First-principles data

Compound & Space group & Method & Result \\
\hline
Ba2 Ga3 Rh1 & P6$_{3}$/mmc & r2SCAN meta-GGA & number of 5p electrons per barium atom in filled states 5.9; DOS-weighted average of E − E$_{F}$ over occupied Ba 5p states -13.84 eV; number of 4d electrons per rhodium atom in filled states 8.5; DOS-weighted average of E − E$_{F}$ over occupied Rh 4d states -2.09 eV; number of 4s electrons per gallium atom in filled states 1.3; DOS-weighted average of E − E$_{F}$ over occupied Ga 4s states -5.87 eV \\
Gd5 Lu3 O12 & I2$_{1}$2$_{1}$2$_{1}$ & r2SCAN meta-GGA & number of 5d electrons per gadolinium atom in filled states 1.2; normalized first moment of the occupied Gd 5d projected density of states about the VBM -2.29 eV; number of 4f electrons per gadolinium atom in filled states 7.1; normalized first moment of the occupied Gd 4f projected density of states about the VBM -1.97 eV; number of 5d electrons per lutetium atom in filled states 1.2; normalized first moment of the occupied Lu 5d projected density of states about the VBM -2.30 eV \\
CrNb2Te4 & C2/m & r2SCAN meta-GGA & number of 5p electrons per tellurium atom in filled states 4.3; DOS-weighted average of E − E$_{F}$ over occupied Te 5p states -3.40 eV \\
Br6 H1 Nb1 & P-1 & r2SCAN+rVV10 & number of 4d electrons per niobium atom in filled states 3.6; number of 1s electrons per hydrogen atom in filled states 0.6; normalized first moment of the occupied H 1s projected density of states about the VBM -5.65 eV; number of 4p electrons per bromine atom in filled states 5.2; normalized first moment of the occupied Br 4p projected density of states about the VBM -1.84 eV \\
Cs1 F6 Ga1 Na2 & R3 & r2SCAN meta-GGA & number of 5p electrons per cesium atom in filled states 5.9; normalized first moment of the occupied Cs 5p projected density of states about the VBM -4.39 eV; number of 4s electrons per gallium atom in filled states 0.4; normalized first moment of the occupied Ga 4s projected density of states about the VBM -4.33 eV; number of 4p electrons per gallium atom in filled states 0.6; normalized first moment of the occupied Ga 4p projected density of states about the VBM -2.46 eV \\
ordered CaZr$_{0.25}$Ti$_{0.75}$SiO$_{5}$ & P-1 & r2SCAN meta-GGA & number of 4d electrons per zirconium atom in filled states 1.7; normalized first moment of the occupied Zr 4d projected density of states about the VBM -3.12 eV; number of 3d electrons per titanium atom in filled states 1.9; normalized first moment of the occupied Ti 3d projected density of states about the VBM -2.97 eV; number of 3p electrons per silicon atom in filled states 0.9; normalized first moment of the occupied Si 3p projected density of states about the VBM -3.97 eV \\
Cd2 Li2 O6 Te1 & C2/m & r2SCAN meta-GGA & number of 2p electrons per oxygen atom in filled states 5.2; normalized first moment of the occupied O 2p projected density of states about the VBM -2.33 eV \\
K2Mn(OH)6 & R-3 & r2SCAN+U & number of 3p electrons per potassium atom in filled states 6.0; normalized first moment of the occupied K 3p projected density of states about the VBM -10.90 eV; number of 3d electrons per manganese atom in filled states 4.8; normalized first moment of the occupied Mn 3d projected density of states about the VBM -3.15 eV; number of 2p electrons per oxygen atom in filled states 5.0; normalized first moment of the occupied O 2p projected density of states about the VBM -2.16 eV \\
Hf3Ga2Sb & Pbcm & r2SCAN meta-GGA & number of 5d electrons per hafnium atom in filled states 3.2; DOS-weighted average of E − E$_{F}$ over occupied Hf 5d states -2.51 eV; number of 4s electrons per gallium atom in filled states 1.0; DOS-weighted average of E − E$_{F}$ over occupied Ga 4s states -7.14 eV; number of 4p electrons per gallium atom in filled states 2.3; DOS-weighted average of E − E$_{F}$ over occupied Ga 4p states -3.45 eV \\
Sr2PdCu3Ge4 & P-4m2 & r2SCAN meta-GGA & number of 4d electrons per palladium atom in filled states 9.3; DOS-weighted average of E − E$_{F}$ over occupied Pd 4d states -3.52 eV; number of 3d electrons per copper atom in filled states 9.7; DOS-weighted average of E − E$_{F}$ over occupied Cu 3d states -3.34 eV; number of 4s electrons per germanium atom in filled states 1.6; DOS-weighted average of E − E$_{F}$ over occupied Ge 4s states -8.50 eV \\
Co1 Fe1 V1 Zn1 & F-43m & r2SCAN meta-GGA & number of 3d electrons per zinc atom in filled states 9.9; DOS-weighted average of E − E$_{F}$ over occupied Zn 3d states -7.24 eV \\
O6 Te1 Yb2 & P321 & r2SCAN meta-GGA & number of 5p electrons per tellurium atom in filled states 1.2; normalized first moment of the occupied Te 5p projected density of states about the VBM -5.53 eV; number of 2p electrons per oxygen atom in filled states 5.0; normalized first moment of the occupied O 2p projected density of states about the VBM -2.54 eV \\